DFT results

| Compound | Space group | Case | Method | Remark | Result |
|---|---|---|---|---|---|
| RhSi (rhodium silicide) | Pnma | B at a vacancy trap on the Si sublattice, B coordination: 6 Rh + 2 Si | DFT (r2SCAN) | - | shortest B-Rh distance 2.31 Å; shortest B-Si distance 2.61 Å; distance of B from the nearest ideal Si site (a vacated one) 0.02 Å |
| TaAl3 (tantalum trialuminide) | I4/mmm | slip on (001) with slip vector [010], slip between atomic layers separated by 2.13 Å | PBEsol on r2SCAN geometries | not checked against measurements | unstable stacking fault energy (relaxed only along the normal) 2494 mJ/m² |
| gas-phase reaction Mn(EtCp)2 → Mn(EtCp) + EtCp | - | - | a collision-limit estimate on r2SCAN-D4//PBE0-D3(BJ) | not checked against measurements; the functionals disagree widely; a ground state's spin is unsure | log10 of an upper bound on the high-pressure rate constant in s⁻¹ (200 °C) -9.8; log10 of an upper bound on the high-pressure rate constant in s⁻¹ (300 °C) -4.2; log10 of an upper bound on the high-pressure rate constant in s⁻¹ (400 °C) -0.3 |
| a-InGaZnO (In:Ga:Zn = 1:1:4) | - | Ga atom (bonded to 3 O and 1 H; to 4 O without the defect; 1.87 Å from the defect) at an O vacancy holding one H (charge +1; as H on metal; the missing O was bonded to 2 Ga and 1 Zn; nearest metals Zn at 1.9 Å, Ga at 1.9 Å, Ga at 1.9 Å, Ga at 3.2 Å and Ga at 3.4 Å) | HSE06 on r2SCAN geometries | such values missed their lab check; a learned potential made the glass | quadrupole coupling C_Q of ⁷¹Ga 35.6 MHz |
| the gas-phase reaction CHCCHCCF2 → CHCCCCF2 + H | - | - | r2SCAN+rVV10//PBE0-D3(BJ) | - | reaction enthalpy at 298 K 305.0 kJ/mol |
| the aqueous cleavage of the Si-Si bond of Si(OH)-Si at a corner of a ten-atom cage cut from silicon and capped with H, as on a (111) face (a cluster model of silicon) by F⁻ | - | 3 further explicit waters, etchant at 1 mol/L, associative path | ωB97M-V/C-PCM//B3LYP-D4 | this method missed its lab check; no saddle was found, so a constrained structure stands in for it | Gibbs energy of the second transition state relative to the separated reactants (Si-Si breaks, 25 °C) 46.1 kJ/mol |
| a-SiO2 with a surface OH coverage of 4.1 per nm² | - | reaction O-[C4H12NSi]* + HfCpCl3 → O-Hf(C5H5)Cl2* + [C4H12NSi]Cl (HfCpCl3 = trichloro(cyclopentadienyl)hafnium) at a full inhibitor layer of bis(dimethylamino)dimethylsilane (bound by SiMe2(NMe2)2 + H* → SiC4H12N* + C2H7N; 2.1 per nm²), supercell area of 1.45 nm² | r2SCAN+rVV10 | not checked against measurements; one patch of a glass that a learned potential made; the slab has a lower form | transition-state energy (relative to the separated reactants) 1.55 eV; activation barrier (from the adsorbed state) 2.32 eV; reaction energy (from the separated reactants to the adsorbed products) 0.87 eV; reaction energy (from the separated reactants to the separated products) 0.26 eV |
| bare Ru(0001) | - | band of the C-H stretch of CH3 bonded to Ru and Si (the highest in wavenumber of 3 such; 2 modes per cell) at the reacting site before the step Cl* + SiMe3* → SiMe3Cl (earlier: SiMe3Cl dissociates at its bond to Cl), 1.0 nm² cell | rev-vdW-DF2 | not checked against measurements | infrared intensity (per cell, field normal to the surface) 5.5 km/mol |
| hydroxylated (0001) surface of wurtzite ZnO with 5.6 bridging OH groups per nm² | - | surface Zn atom (bonded to 4 O; 1.4 Å below the surface's top heavy atom; one of 6 alike) | HSE06 ΔSCF on r2SCAN+rVV10 geometries | the slab has an unscreened polarization field; the slab's own field lowers the top's lines by roughly 0.2 eV against the substrate's | core-level Zn 2p3/2 binding-energy shift (relative to the substrate's own line) 0.39 eV |
| aqueous species Ru(N2H4)(H2O)5³⁺ | - | octahedral, doublet, ligand bound by 1 amine N; ligand, in any protonation state: hydrazine | B3LYP-D4/C-PCM with 12 explicit outer waters | - | mean bond length from Ru to the ligand's amine N 2.087 Å; mean bond length from Ru to water 2.059 Å; number of hydrogen bonds donated to the outer waters 10; number of hydrogen bonds accepted from the outer waters 1 |
| gaseous CH3NHCN | - | - | PBE0-D3(BJ) | - | dipole moment 4.90 D; HOMO energy -7.53 eV; theoretical HOMO-LUMO gap 6.99 eV; zero-point energy 165.8 kJ/mol; standard entropy at 298 K 291 J/(mol K) |
| low-density amorphous InGaZnO4 (4.75 g/cm³) | - | H atom (neighbours Ga at 1.57 Å (which has 3 O), In at 2.17 Å (4 O); nearest O at 2.62 and 2.69 Å; H at 2.27 Å) at an O vacancy holding two H (charge 0; as two H on metals; the missing O was bonded to 2 In and 1 Ga; nearest metals Ga at 1.9 Å, In at 2.3 Å, In at 2.3 Å, In at 3.5 Å and Zn at 4.0 Å) | HSE06 on r2SCAN geometries | such values missed their lab check, which had only other elements; a learned potential made the glass | quadrupole coupling C_Q of ²H 0.074 MHz; field-gradient asymmetry η 0.27 |